First-principles data

| Compound | Symmetry | System | Functional | Remark | Result |
|---|---|---|---|---|---|
| RuIrP | F-43m, cubic | - | r2SCAN | - | ΔE<sub>f</sub> -0.43 eV per atom |
| LuO(OH) | P2<sub>1</sub>/m, monoclinic | - | r2SCAN | - | conduction-band density-of-states effective mass 0.43 m_0; effective density of states in the conduction band at 300 K 7.1e+18 per cm³; energy difference between the first and second conduction bands 0.63 eV; hole effective mass m<sub>p</sub>* 1.7 m_0; m<sub>dh</sub>* 4.0 m_0; effective density of states in the valence band at 300 K 2e+20 per cm³ |
| La<sub>4</sub>ON<sub>3</sub> | Cmmm, orthorhombic | - | r2SCAN | - | average volume per atom 18.2 Å^3/atom |
| C4H6N2OS | P212121 | - | r2SCAN+rVV10 | - | electron effective mass along the a axis 2.7 m_0; electron effective mass along b 6.2 m_0; c-axis electron effective mass 13 m_0 |
| BaSc2Pd9 | R-3m | - | r2SCAN | - | color coordinate L* 80; a* value 3; CIELAB b* (+ yellow, − blue) 1; CIELAB chroma C* 3 |
| KPbFe<sub>2</sub>Cl<sub>8</sub> | P1, triclinic | - | r2SCAN+U+rVV10 | - | m<sub>h</sub>* (∥ a) 21 m_0 |
| CsAg2AlF6 | R-3 | - | r2SCAN shifted to the HSE06 gap | - | direct-transition absorption onset at α = 1 × 10⁴ cm⁻¹ 5.34 eV; calculated optical absorption onset relative to E<sub>g</sub> 0.71 eV; direct-transition absorption onset at α = 10 × 10⁴ cm⁻¹ 7.36 eV; absorption coefficient at 589 nm from direct transitions 0.00 per μm; ideal solar conversion efficiency of a 0.5 micron thick PV cell without phonon-assisted absorption 0.0 % |
| Ca<sub>2</sub>MnAlO<sub>6</sub> | P2<sub>1</sub>/c, monoclinic | - | r2SCAN+U | - | principal component of the electric field gradient at the calcium site 1.54 ×10²¹ V/m²; η of the EFG at Ca 0.99; size of the Ca NMR quadrupolar coupling C<sub>Q</sub> 1.52 MHz; position of the highest-frequency peak in the calcium NQR spectrum 0.292 MHz; principal component of the electric field gradient at the manganese site 0.17 ×10²¹ V/m²; η of the EFG at Mn 0.91 |
| CoNiRh<sub>4</sub>Ga<sub>2</sub> | P4/mmm, tetragonal | - | r2SCAN | - | electronic DOS at the Fermi energy 0.38 per eV per atom |
| ZrPd<sub>2</sub>Au<sub>6</sub> | C2/m, monoclinic | - | r2SCAN | - | average volume per atom 17.2 Å^3/atom |
| Ra<sub>2</sub>ScAmO<sub>6</sub> | Fm-3m, cubic | - | r2SCAN | - | magnetization M 0.00 μ_B/atom |
| NaMn2VF8 | Cmmm | - | r2SCAN + SOC | - | orbital contribution to the V magnetic moment with spins oriented along the c axis -0.044 μB; V orbital moment for magnetization along the a axis -0.042 μB |
| C6H16Cl4N2Pb | P21/c | - | r2SCAN+rVV10 | - | ΔE<sub>f</sub> -0.39 eV per atom |
| ordered ScSe<sub>0.2</sub>S<sub>0.8</sub> | R-3m, rhombohedral | - | r2SCAN | - | unscreened Drude plasma frequency ħω_p 4.92 eV; minimum Drude plasma frequency over polarization directions 4.02 eV; first (lowest) plasmon energy 2.77 eV; transparency window width above the plasmon energy 0.52 eV; LSPR quality factor −ε′/ε″ (λ = 633 nm) 2.0; solar absorptance α<sub>s</sub> (opaque) 30 % |
| BaSrCu<sub>2</sub>As<sub>4</sub> | Amm2, orthorhombic | - | r2SCAN | - | ΔE<sub>f</sub> -0.72 eV per atom |
| Sr3Ag2Au4 | C2/m | - | r2SCAN | - | reflectance at 450 nm 51 %; reflectance at 550 nm 56 %; reflectance at 633 nm 50 %; reflectance at 650 nm 49 % |
| Rh2NdP2 | P4/nmm | - | r2SCAN | metallic, and in good metals electrons carry most of the heat | electronic contribution to the thermal conductivity at 300 K (Wiedemann–Franz law) 15 W/mK; bulk-to-shear modulus ratio 2.30; longitudinal sound velocity 5.67 km s⁻¹; v<sub>t</sub> 2.98 km s⁻¹; Debye sound velocity v<sub>D</sub> 3.33 km s⁻¹; characteristic Debye temperature Θ 389 K; minimal lattice thermal conductivity (k<sub>min</sub>) 1.0 W/mK |
| TbK3Si2O7 | P6_3/mcm | - | r2SCAN | 4f levels left out | energy above the convex hull 0.0 meV/atom; theoretical density 3.63 g/cm³ |
| Ag<sub>3</sub>Sc<sub>3</sub>ZrSe<sub>8</sub> | R-3m, rhombohedral | - | r2SCAN | - | electron effective mass 1.00 m_0 |
| Au<sub>2</sub>GeS<sub>3</sub> | Cmc2<sub>1</sub>, orthorhombic | - | r2SCAN + SOC | - | valence-band spin splitting Δ<sub>v</sub> 0.00 meV; energy separation of the spin-split conduction bands 6 meV |
| Ba<sub>3</sub>As<sub>2</sub>O | Pbam, orthorhombic | - | r2SCAN+rVV10 | - | G-modulus 23.6 GPa; modulus of elasticity 59.3 GPa; Poisson's ratio σ 0.26; theoretical density 5.59 g/cm³; bulk modulus B 39.1 GPa; A^U 0.37 |
| AgCuCl<sub>4</sub> | C2/c, monoclinic | - | HSE06 | - | calculated smallest direct band-gap energy E<sub>g</sub>,dir 1.60 eV |
| La<sub>3</sub>O<sub>4</sub>Te | P4/mmm, tetragonal | - | r2SCAN | - | reflectance at 450 nm 8 %; reflectance at 550 nm 5 %; reflectance at 633 nm 9 %; reflectance at 650 nm 12 % |
| Sm<sub>3</sub>Ir<sub>2</sub>Si<sub>2</sub> | Cmcm, orthorhombic | 193Ir Mössbauer resonance | r2SCAN | - | mean IS (vs. metallic Ir) 1.16 mm/s |